PW91 predicts that CuNiSeTe in R3m (at 12 GPa) has a mean atomic volume of 16.4 Å³/atom.
PBEsol predicts that NiPd in #187 has a lowest optical-branch frequency at the BZ center (negative for an imaginary mode) of 123.7 cm-1.
optB88-vdW gives MoN in #194 (-1.6% biaxial strain parallel to (0001)) a calculated band gap of 0.00 eV. When unstrained MoN (hexagonal, ordered, P63mc) is measured, the band gap is 0 eV (a metal, no gap).
WC predicts that SnGe₃HfSiN₈ in #6 (remark: doubtful: it includes the strain energy of another functional's geometry) has an enthalpy of formation of -0.36 eV/atom.
PBE+D3(BJ) gives HfZrTa₂Te₈ in #10 an enthalpy of formation of -0.56 eV/atom.
PBEsol gives SnSi₂CGe₂ in #156 a mean atomic volume of 19.2 Å³/atom.
PET-OMAD-S (machine-learned potential) predicts that Li₂ZrMoO₆ in #146 (under 5 GPa pressure) has a mean atomic volume of 10.2 Å³/atom.
PBEsol gives LuRe₆Sn₆ in #191 (+1.2% biaxial strain parallel to (0001)) a lattice parameter a of 5.529 Å, a lattice parameter c of 9.192 Å, a calculated density of 13.68 g cm⁻³, an average nearest-neighbor distance of 2.825 Å, a shortest Lu–neighbor distance in the first coordination shell of 3.147 Å and a distance from lutetium to the furthest atom in its first coordination sphere of 3.577 Å.
PBEsol predicts that rock-salt TiN in #225 has a K0 of 300 GPa. Measurements on TiN (Fm-3m) find a bulk modulus of 318 GPa (rock-salt).
PBEsol predicts that ordered W₀.₅Mo₀.₅N in #156 has an enthalpy of formation of -0.50 eV/atom.
PET-MAD-S 1.6 (machine-learned potential) gives MgZn₂SeTe₂ in #156 a mean atomic volume of 28.1 Å³/atom.
PBEsol predicts that BaAg₂O₂ in #164 (remark: doubtful) has a near-Fermi-level density of states (DOS, window half-width ≈ 0.2 eV) of 0.057 states/eV per atom.